Calculated properties

When the initial uptake of MoO2Br2 after the inhibitor acetylacetone (enol) (100 Pa; a layer with a one-molecule gap in each cell wherever it stays) on clean Mo(110) vs. a-Si₃N₄, σ(NH₂) = 4.3 nm⁻², σ(NH) = 4.3 nm⁻² (precursor pressure of 10 Pa) is calculated with transition-state theory on r2SCAN+rVV10 (no better than guessing on published processes) (remark: this method missed its lab check on sticking probabilities; first steps on ideal surfaces, not a film's selectivity; one patch of a glass that a learned potential made; the slab has a lower form; this approach missed its lab check on selectivity; uptake on Mo(110) may be too high), the log10 of the uptake rate on Mo(110) over that on Si3N4 (250 °C) is 0.0, the log10 of the uptake rate on Mo(110) over that on Si3N4 (400 °C) is 0.0 and the log10 of the uptake rate on Mo(110) over that on Si3N4 (550 °C) is 5.2.